r2SCAN predicts that monoclinic Ti<sub>2</sub>CoNiSi<sub>4</sub> in Pm, no. 6 has a cell volume per atom of 12.7 Å3/atom.